Simulation summary

- monoclinic gallium oxide, magnesium substituting for gallium, charge +1, spin 1, on the Ga site with 6 O at a mean 2.00 Å, about C1 symmetry, nucleus: O with 2 Ga at 1.92 to 2.09 Å and 1 Mg at 2.15 Å, with the most spin: HSE06 PAW-sphere p spin population of the atom 0.700 electrons
- disilicon dinitride oxide [Cmc2$_{1}$], copper substituting for silicon, charge 0, spin 3/2, about C1 symmetry, nucleus: N with 2 Si at 1.71 Å and 1 Cu at 1.88 Å, 1.88 Å from the atom with the most spin: HSE06 PAW-sphere p spin population of the atom 0.305 electrons
- baddeleyite-type hafnium oxide, interstitial iron, charge +3, spin 3/2, about Ci symmetry, nucleus: O with 4 Hf at 2.16 to 2.28 Å, 2.58 Å from the atom with the most spin, mean of 2 alike: HSE06 PAW-sphere p spin population of the atom 0.023 electrons
- alpha-quartz silica [P3$_{2}$21], complex of aluminum substituting for silicon and interstitial hydrogen, charge -1, spin 1/2, about C1 symmetry, nucleus: O with 1 Si at 1.57 Å and 1 Al at 1.73 Å, 2.42 Å from the atom with the most spin: HSE06 (remark: this charge is never the stable one) PAW-sphere p spin population of the atom 0.025 electrons
- wurtzite zinc oxide, complex of tin substituting for zinc and a zinc vacancy defect, charge +2, spin 1, about Cs symmetry, nucleus: O with 4 Zn at 1.95 to 1.99 Å, 3.0 Å from the atom with the most spin, mean of 2 alike: HSE06 PAW-sphere p spin population of the atom 0.033 electrons
- alpha-alumina [R$\bar{3}$c], interstitial nitrogen, charge +1, spin 1, about C1 symmetry, nucleus: O with 4 Al at 1.85 to 2.00 Å, 2.34 Å from the atom with the most spin: HSE06 (remark: a lower, rearranged state exists; the ground state is unsure) PAW-sphere p spin population of the atom 0.037 electrons
- wurtzite aluminum nitride, phosphorus substituting for aluminum, charge +1, spin 1/2, about Cs symmetry, nucleus: N with 1 P at 1.75 Å and 3 Al at 1.93 to 1.96 Å, 1.75 Å from the atom with the most spin: HSE06 (remark: this charge is never the stable one) PAW-sphere p spin population of the atom 0.038 electrons
- β-Si3N4 [P63/m], Cr on Si's site, charge -1, spin 3/2, about Cs symmetry, nucleus: N with 2 Si at 1.68 Å and 1 Cr at 1.89 Å, 1.89 Å from the atom with the most spin: HSE06 PAW-sphere p spin population of the atom -0.006 electrons
- HZO [Pc], germanium substituting for hafnium, polar orthorhombic phase, Hf and Zr in alternate (001) planes, charge -1, spin 1/2, about C1 symmetry, nucleus: O with 1 Hf at 2.09 Å, 2 Zr at 2.10 to 2.22 Å and 1 Ge at 2.39 Å, 2.39 Å from the atom with the most spin: HSE06 (remark: this charge is never the stable one) PAW-sphere p spin population of the atom 0.029 electrons
- monoclinic zirconia [P2$_{1}$/c], arsenic substituting for zirconium, charge -2, spin 1/2, about C1 symmetry, nucleus: O with 1 As at 1.85 Å and 2 Zr at 2.04 to 2.19 Å, 1.85 Å from the atom with the most spin: HSE06 (remark: this charge is never the stable one) PAW-sphere p spin population of the atom 0.033 electrons
- rutile titanium dioxide [P4$_{2}$/mnm], gallium substituting for titanium, charge 0, spin 1/2, about C1 symmetry, nucleus: O with 3 Ti at 1.93 to 2.02 Å, 2.75 Å from the atom with the most spin, mean of 2 alike: HSE06 PAW-sphere p spin population of the atom 0.024 electrons
- IGZO [P2/m], complex of nitrogen substituting for oxygen and a zinc vacancy defect, Ga and Zn ordered in rows, charge -2, spin 1/2, on the O site with 2 Ga and 2 Zn at a mean 2.03 Å, about Cs symmetry, nucleus: O with 2 Ga at 1.81 to 1.97 Å and 1 Zn at 1.91 Å, 2.84 Å from the atom with the most spin, mean of 2 alike: HSE06 PAW-sphere p spin population of the atom 0.015 electrons
- cubic yttrium oxide, oxygen vacancy defect, charge -1, spin 1/2, about C1 symmetry, nucleus: O with 4 Y at 2.21 to 2.33 Å, 2.33 Å from the atom with the most spin: HSE06 PAW-sphere p spin population of the atom 0.009 electrons
- hafnon (hafnium silicate), nitrogen substituting for oxygen, charge +3, spin 1, about C1 symmetry, nucleus: O with 1 Si at 1.63 Å and 2 Hf at 2.10 to 2.34 Å, 2.69 Å from the atom with the most spin: HSE06 (remark: this charge is never the stable one; a lower, rearranged state exists) PAW-sphere p spin population of the atom 0.019 electrons